First-principles data

crystal & space group & functional & k (film, λ = 365 nm) & index of refraction of the film at 365 nm \\
\hline
InScTeSe & R3m & r²SCAN with the gap of HSE06, with independent particles & 2.06 & 3.64 \\